DFT results

Formula; Symmetry; Case; Method; Remark; Calculated E_g (direct) [eV]; expt.
ordered SrBr1.5I0.5; P-6m2, no. 187; -; GW (G0W0@LDA); -; 5.288; -
AlInPAs; Pmm2, no. 25; -; PBE0@PBE; -; 2.420; -
zinc-blende AlAs; F-43m; -3% biaxial strain in the (001) plane; GW (G0W0@LDA); -; 2.725; unstrained AlAs (zincblende, F-43m): smallest direct gap = 2.95 eV (300 K)
NbMnCoGa; F-43m; -; DFT (r2SCAN); -; 0.302; -
cubic CsPbF3; Pm-3m; -; WC; -; 2.757; -
ordered Ge1.5Si1.5N4; C2, no. 5; +1% biaxial strain in the (010) plane; PBE0@PBE; -; 5.211; -
InNaK2As2; Ibam, no. 72; -; DFT (PBE); -; 0.607; -
B5P3As2; R3m, no. 160; -1.5% uniaxial strain along [0001]; hybrid DFT (HSE06); -; 3.511; -
ordered Si0.5Ge0.5; P-6m2, no. 187; -; hybrid DFT (HSE06); -; 0.783; -
BaTeO4; F-43m, no. 216; -; PBE0@PBE; -; 4.552; -
GaAlInSc2N5; Cm, no. 8; +3% biaxial strain in the (001) plane, other dimensions held; DFT (PBE); -; 1.651; -
defect chalcopyrite In2CdSe4; -; -; DFT (LDA); -; 0.751; smallest direct gap = 1.49 eV (β, absorption edge)
Si3Ge2Sn; Imm2, no. 44; +2.4% biaxial strain in the (001) plane; DFT (PBEsol); doubtful: the gap is so narrow that the bands may be crossed or inverted; 0.033; -
ordered Ti0.5Hf0.5O2; Cmmm, no. 65; -; GW (G0W0@PBE); -; 3.889; -
cubic perovskite ZnRbF3; Pm-3m, no. 221; +2.25% shear strain between [110] and [001]; HSE06@PBE; -; 7.426; -
TiSiC2; P3m1, no. 156; -; DFT (PBE); -; 0.988; -
AlIn2As3; P3m1, no. 156; -3% uniaxial strain along [1-100], other dimensions held; HSE03; -; 0.907; -
SnGeSi2O8; Pm, no. 6; +1% biaxial strain in the (010) plane; DFT (r2SCAN); -; 2.585; -
Zn7HgSeTe7; Pm, no. 6; +2% uniaxial strain along [001]; rSCAN; -; 0.879; -
SnO2; P6222, no. 180; at 6 GPa; PBE+D3(BJ); -; 1.821; SnO2 (P42/mnm) at ambient pressure: band gap = 3.5 eV (approximate)
ordered InTe0.5Se0.5; -; 2D form, +2% uniaxial strain in its plane, at right angles to a shortest lattice vector; hybrid DFT (HSE06); -; 1.831; -
NaGaTe2; R3m; -; rev-vdW-DF2; -; 0.448; -
YLuO3; P3m1; +2.4% biaxial strain in the (0001) plane; LDA (VWN); -; 3.969; -
zinc-blende GaAs; F-43m, no. 216; -; revTPSS; -; 0.634; band gap = 1.42 eV (sphalerite, 298 K)
SnSSe; Cm; -2% uniaxial strain along [010]; PBE+D3(BJ); -; 0.740; -
PbAsO3; Fm-3m, no. 225; at 4 GPa; WC; -; 1.081; -
Ga2CaP2; P63/mmc, no. 194; +2.4% biaxial strain in the (0001) plane; HSE06@PBE; doubtful: the step to a band edge, which was taken from another method's bands, may not hold here; 0.770; -
TaScO4; P-4m2, no. 115; -; DFT (PBE); -; 2.810; -
ordered Ge0.8125Si0.1875; Cm, no. 8; -1.5% uniaxial strain along [010], other dimensions held; DFT (PBEsol); doubtful: the gap is so narrow that the bands may be crossed or inverted; 0.122; -
ordered Ge0.5Si0.5C; P3m1, no. 156; on the lattice of SnSiC2; HSE06@PBE; -; 3.590; -
Sn2Ge2Se3Te; Pm, no. 6; -0.8% uniaxial strain along [010]; GLLB-SC; -; 0.892; -
LuYLa2O6; Pm, no. 6; -2% uniaxial strain along [001]; DFT (r2SCAN); -; 4.768; -